Simulation summary

antiperovskite Fe3SnC [Pm-3m], (1 1 1) slab, terminated by half a layer of C, with Fe3Sn beneath by r2SCAN => vacuum work function 4.8 eV
TaRuSe4 [Pmn2_1], (0 0 1) slab, terminated by 2 Se, with 2 Se and Ta2Ru2 beneath by r2SCAN+rVV10 => vacuum work function 5.4 eV